With r2SCAN, we obtain for Mo2CoB2 in P4/mbm (remark: the magnetic order is undecided) a magnetic moment of 0.00 μB/atom. Calculations on ZrNiPt2 in P4/mmm with phonons alone in r²SCAN, at 300 K yield an electron MFP at 300 K from r²SCAN of 67.4 nm. With r2SCAN, we obtain for Na2WO4 in C2/c an electronic part of the relative permittivity (εel) of 3.23, a minimum optical phonon frequency at q = 0 of 65 cm-1 and a max. Gamma-point phonon frequency (incl. LO/TO splitting) of 920 cm-1. With PBE, we obtain for CsTiCuBi2 in I-4m2 a crystallographic density Dx of 6.77 g/cm³, an E_compound − E_competing phases of 53 meV atom⁻¹ and an E_coh of 3.11 eV atom⁻¹.